With DD-PBE0 on HSE06 geometries, we obtain for an O interstitial paired with a Sn substitutional on Hf (O_i–Sn_Hf) in monoclinic HfO2 (space group P21/c) (charge -1, spin 1/2, about C1 symmetry, nucleus: Hf with 7 O at 2.04 to 2.25 Å, 3.19 Å from the atom with the most spin) (remark: this charge is never the stable one; the isotropic part lacks core polarization) an isotropic hyperfine coupling constant of ¹⁷⁷Hf of -10.2 MHz and a ¹⁷⁷Hf anisotropic hyperfine parameter b (A∥ = a + 2b) of -0.37 MHz.